DFT results

MoVCrO6 (space group P42nm); r2SCAN+U; rate of change of the band gap with pressure: -6.8 meV/GPa; theoretical volume deformation potential of the band gap aV: 1.68 eV; theoretical direct band gap deformation potential ∂Eg,dir/∂ln V: 2.11 eV; volume dependence of the magnetic moment, ∂ln m/∂ln V: 0.41; K: 246 GPa
Ir3U3Sb4 (space group I-43d); r2SCAN meta-GGA; number of electrons in occupied 5s states per Sb atom: 1.5; antimony 5s band centre (filled states only, Fermi level at zero): -9.75 eV; number of electrons in occupied 5p states per Sb atom: 3.2; antimony 5p band centre (filled states only, Fermi level at zero): -3.31 eV
β-Bi2Pd; r2SCAN+rVV10; bulk modulus: 62 GPa
Fe6V5Nb (space group Cmmm); r2SCAN meta-GGA; magnetic moment at the Nb site: -0.39 Bohr magnetons
VAg3Se3S (space group R3m); HSE06 hybrid DFT; theoretical Eg^dir: 1.85 eV; theoretical band gap with SOC: 1.53 eV
AlGa6Mg3 (space group Immm); r2SCAN meta-GGA; reflectivity for light of wavelength 450 nm: 81 %; reflectivity for light of wavelength 550 nm: 77 %; reflectivity for light of wavelength 633 nm: 77 %; reflectivity for light of wavelength 650 nm: 77 %
GaAu3Ba2 (space group Pmm2); r2SCAN meta-GGA; volume-normalised absorption cross-section of a small spherical particle in water over 400–700 nm: 29 μm²/μm³; volume-normalised absorption cross-section of a small spherical particle in water over 700–1350 nm: 9.6 μm²/μm³
CoLi2Rb2O4 (space group P-1); r2SCAN+U; b-axis hole effective mass: 3.5 m_e
Fe5K7S10 (space group C2/c); r2SCAN+rVV10; number of electrons in occupied 3p states per K atom: 6.0; occupied K 3p band centre relative to the VBM: -13.78 eV; number of electrons in occupied 3d states per Fe atom: 6.3; occupied Fe 3d band centre relative to the VBM: -3.54 eV; number of electrons in occupied 3p states per S atom: 5.1; occupied S 3p band centre relative to the VBM: -2.64 eV
AgCo3Ti8 (space group P4/mmm); r2SCAN meta-GGA; shortest Ti–Co distance: 2.59 Å; closest Ti–Ti contact distance: 2.80 Å; shortest Ti–Ag distance: 2.90 Å
Sc3Mg7 (space group C2/m); r2SCAN meta-GGA; shear elastic modulus: 26.1 GPa; E-modulus: 65.8 GPa; ν: 0.26; theoretical density: 2.22 g/cm3; K: 46.5 GPa; elastic anisotropy (universal index): 5.0
W2EuKO8 (space group C2/c); r2SCAN meta-GGA; number of electrons in occupied 3p states per K atom: 6.0; occupied K 3p band centre relative to the VBM: -11.31 eV; number of electrons in occupied 5d states per Eu atom: 1.1; occupied Eu 5d band centre relative to the VBM: -2.91 eV; number of electrons in occupied 4f states per Eu atom: 6.1; occupied Eu 4f band centre relative to the VBM: -0.82 eV
Ag3MgBa4 (space group Pmm2); r2SCAN meta-GGA; principal component of the electric field gradient at the magnesium site: 0.87 ×10²¹ V/m²; EFG asymmetry (Mg): 0.43; size of the Mg NMR quadrupolar coupling CQ: 4.17 MHz; highest-frequency Mg NQR line: 1.21 MHz
C9H9N3O2 (space group P-1); r2SCAN+rVV10; elastic constant C44: 3.1 GPa; elastic constant C55: 11.0 GPa; elastic constant C66: 2.5 GPa; elastic constant C14: -0.6 GPa; elastic constant C15: -1.0 GPa; elastic constant C16: -1.2 GPa
Cu2Y2P3 (space group C2/m); r2SCAN meta-GGA; elastic constant C44: 65.9 GPa; elastic constant C55: 68.8 GPa; elastic constant C66: 46.9 GPa; elastic constant C15: -6.9 GPa; elastic constant C25: 6.5 GPa; elastic constant C35: -16.9 GPa
U3BiRb3Se8 (space group R-3m); r2SCAN+rVV10; unscreened plasma frequency: 1.35 eV; √⟨v_F²⟩: 3.14 ×10⁵ m/s; resistivity–mean free path product (ρλ): 86.0 ×10⁻¹⁶ Ω m²; minimum plasma frequency: 0.04 eV; plasma frequency along the direction where it is highest: 1.66 eV; resistivity × MFP along the best axis: 57.3 ×10⁻¹⁶ Ω m²
RbNiIO6 (space group P312); r2SCAN meta-GGA; effective mass of conduction electrons within the a–b plane: 3.4 m_e; conduction-band effective mass along c: 29 m_e
Pb3Ba5Cl (space group C2/m); r2SCAN meta-GGA; Ba 5d PDOS at EF (states/eV/Ba atom): 0.079; Pb 6s PDOS at EF (states/eV/Pb atom): 0.010; Pb 6p PDOS at EF (states/eV/Pb atom): 0.15; Cl 3p PDOS at EF (states/eV/Cl atom): 0.003
HgRh(SO4)2 (space group P-1); r2SCAN meta-GGA; hull distance: 77 meV atom⁻¹; E_coh per atom: 3.96 eV atom⁻¹; theoretical density: 5.07 g/cm3; ΔHf (incl. SOC): -1.072 eV atom⁻¹
NaAmC2O6 (space group Pmc21); r2SCAN meta-GGA; valence-band separation Ev1 − Ev2 within the VBM spin channel: 0.00 eV
RbGaHfSe3 (space group P21/m); r2SCAN+rVV10 shifted to the HSE06 gap; principal refractive index at 589 nm (28° from a): 2.69; principal index of refraction at λ = 589 nm with vibration direction 39° from c: 4.18; refractive index at 589 nm for light polarized along b: 4.62
ZnPtRuTi (space group F-43m); r2SCAN meta-GGA; volume-normalised absorption cross-section of a small spherical particle in water over 400–700 nm: 7.8 μm²/μm³; volume-normalised absorption cross-section of a small spherical particle in water over 700–1350 nm: 3.4 μm²/μm³
AlRuY2C (space group P4/mmm); r2SCAN meta-GGA; unscreened Drude ħω_p: 4.02 eV; minimum principal-axis bare plasma energy ħω_p,min: 3.69 eV; lowest bulk plasmon energy: 15.38 eV; total solar absorptance of an opaque surface: 46 %; T_lum (film thickness 10 nm): 25 %; hyperbolic bandwidth: 0.00 eV
HfTeSe (space group P21/m); r2SCAN+rVV10; principal component of the electric field gradient at the hafnium site: -6.97 ×10²¹ V/m²; EFG asymmetry (Hf): 0.16; size of the Hf NMR quadrupolar coupling CQ: 568 MHz; highest-frequency Hf NQR line: 121 MHz; principal component of the electric field gradient at the tellurium site: 3.55 ×10²¹ V/m²; EFG asymmetry (Te): 0.61
CrTlFr2F6 (space group Fm-3m); HSE06 hybrid DFT; maximum absolute site-projected moment within Cr spheres: 2.44 Bohr magnetons
PdNiGe2 (space group P21/m); r2SCAN meta-GGA; number of electrons in occupied 4p states per Ge atom: 2.7; germanium 4p band centre (filled states only, Fermi level at zero): -3.98 eV
C18H10N4O4Zn (space group P-1); r2SCAN+rVV10; rate of change of the band gap with pressure: 14.3 meV/GPa; theoretical volume deformation potential of the band gap aV: -0.29 eV; theoretical direct band gap deformation potential ∂Eg,dir/∂ln V: -0.80 eV; K: 20.3 GPa
SnMn2BiO6 (space group P1); r2SCAN+U; number of electrons in occupied 5s states per Sn atom: 0.7; occupied Sn 5s band centre relative to the VBM: -7.14 eV; number of electrons in occupied 5p states per Sn atom: 0.9; occupied Sn 5p band centre relative to the VBM: -4.80 eV; number of electrons in occupied 2p states per O atom: 5.1; occupied O 2p band centre relative to the VBM: -3.43 eV
Cu2AgYSr2O7 (space group Ima2); r2SCAN+U; theoretical electronic band gap: 0.00 eV
TaFrCl6 (space group C2/c); r2SCAN+rVV10 shifted to the HSE06 gap; index of refraction at 589 nm almost perpendicular to the ab-plane: 1.99; refractive index at 589 nm for light polarized along b: 2.00; principal refractive index at 589 nm (8° from a): 2.00
SrGeRuO6 (space group P-31c), 99Ru Mössbauer spectrum; r2SCAN meta-GGA; isomeric shift of ruthenium referred to Ru metal: 0.31 mm/s; Ru quadrupole coupling constant: -0.90 mm/s; principal component of the electric field gradient at the ruthenium site: -11.6 ×10²¹ V/m²; EFG asymmetry (Ru): 0.13
Sc10Ge3Te3 (space group P-62m); r2SCAN meta-GGA; shortest Sc–Ge distance: 2.77 Å; closest Sc–Sc contact distance: 2.81 Å; shortest Sc–Te distance: 2.81 Å